| compound | symmetry | functional | remark | formation energy from the elements [eV per atom] |
|---|---|---|---|---|
| RuNiP | P-62m | AM05 | doubtful: it includes the strain energy of another functional's geometry | -0.58 |